Crystal & Symmetry & System & Functional & Remark & Isotropic ¹¹B hyperfine coupling a [MHz] & Axial ¹¹B hyperfine coupling b (A∥ = a + 2b) [MHz] \\
\hline
BN & F$\bar{4}$3m & Mg substituting for B (MgB), charge +1, spin 1, about C3v symmetry, nucleus: B with 4 N at 1.56 to 1.57 Å, 2.77 Å from the atom with the most spin, mean of 3 alike & HSE06 & probably depends on the cell's size; in a test radical the isotropic part was over 25% off the all-electron value & -2.28 & 0.24 \\